Task: estimate the LAK ΔSCF on r²SCAN geometries result for the metal atom (of those within 4 Å) whose 1s level changes most at an O vacancy (charge +2) in amorphous oxide of In and Ga in the atomic ratio 1:1 (remark: not checked against measurements; a learned potential made the glass; some sites include a lasting rearrangement of the glass).
Answer: 1σ spread of the Ga 2p core-level binding-energy shift over 6 sites where that atom is Ga 0.50 eV and 1σ spread of the In 3d core-level binding-energy shift over 10 sites where that atom is In 0.53 eV

Task: estimate the LAK ΔSCF on r²SCAN geometries result for a metal with a share of the trapped electrons at interstitial H (charge -1; with two electrons trapped on metals) in amorphous oxide of In and Ga in the atomic ratio 1:5 (remark: not checked against measurements; a learned potential made the glass; some sites include a lasting rearrangement of the glass; most sites are probably less stable than at charge +1).
Answer: 1σ spread of the Ga 2p core-level binding-energy shift over 5 sites where that atom is Ga 0.18 eV and 1σ spread of the In 3d core-level binding-energy shift over 8 sites where that atom is In 0.18 eV

Task: estimate the r²SCAN ΔSCF result for a metal with a share of the trapped electrons at interstitial H (charge -1; with two electrons trapped on metals) in amorphous oxide of Ga and Zn in the atomic ratio 2:1 (remark: not checked against measurements; a learned potential made the glass; most sites include a lasting rearrangement of the glass; most sites are probably less stable than at charge +1).
Answer: 1σ spread of the Ga 2p core-level binding-energy shift over 7 sites where that atom is Ga 0.23 eV

Q: What does LAK ΔSCF on r²SCAN geometries give for the nearest metal to an H on metal at an O vacancy holding two H (charge +2) in underdense amorphous InGaZnO$_{4}$ of density 5.53 g/cm³ (remark: not checked against measurements; a learned potential made the glass; some sites include a lasting rearrangement of the glass)?
A: The 1σ spread of the Ga 2p core-level binding-energy shift over 4 sites where that atom is Ga is 0.27 eV.

Q: What does HSE06 ΔSCF on r²SCAN geometries give for the metal atom (of those within 4 Å) whose 1s level changes most at an O vacancy (charge +2) in amorphous mixed oxide of indium, gallium and zinc in the atomic proportions 2:1:1 (remark: not checked against measurements; a learned potential made the glass; some sites include a lasting rearrangement of the glass)?
A: The 1σ spread of the Ga 2p core-level binding-energy shift over 4 sites where that atom is Ga is 0.54 eV and the 1σ spread of the In 3d core-level binding-energy shift over 13 sites where that atom is In is 0.44 eV.

Task: estimate the HSE06 ΔSCF on r²SCAN geometries result for the nearest metal to an H on metal at an O vacancy holding one H (charge +1) in amorphous mixed oxide of indium, gallium and zinc in the atomic proportions 2:3:1 (remark: not checked against measurements; a learned potential made the glass; some sites include a lasting rearrangement of the glass).
Answer: 1σ spread of the Ga 2p core-level binding-energy shift over 6 sites where that atom is Ga 0.17 eV

Task: estimate the HSE06 ΔSCF on r²SCAN geometries result for the nearest metal to an H on metal at an O vacancy holding one H (charge +1) in amorphous oxide of Ga and Zn in the atomic ratio 1:2 (remark: not checked against measurements; a learned potential made the glass; some sites include a lasting rearrangement of the glass).
Answer: 1σ spread of the Ga 2p core-level binding-energy shift over 4 sites where that atom is Ga 0.12 eV

Task: estimate the LAK ΔSCF on r²SCAN geometries result for a metal with a share of the trapped electrons at an O vacancy holding one H (charge -1; with two electrons trapped on metals) in amorphous In-Ga oxide (In:Ga = 3:1) (remark: not checked against measurements; a learned potential made the glass; most sites may ionize in a larger cell; most sites are probably less stable than at charge +1).
Answer: 1σ spread of the Ga 2p core-level binding-energy shift over 6 sites where that atom is Ga 0.29 eV